DFT results

r2SCAN on HSE06 geometries gives the carbon-hydrogen pair (C_{Ge}–Hᵢ) in diamond-cubic germanium [Fd3̄m, No. 227] (at the measured lattice, charge 0, spin 1/2, about C3v symmetry, nucleus: Ge with 1 H at 2.17 Å and 3 Ge at 2.41 to 2.42 Å, with the most spin) (remark: the isotropic part lacks core polarization) an a_iso(⁷³Ge) of -64.4 MHz and a b(⁷³Ge) (hyperfine tensor with A∥ = a + 2b) of -27.2 MHz.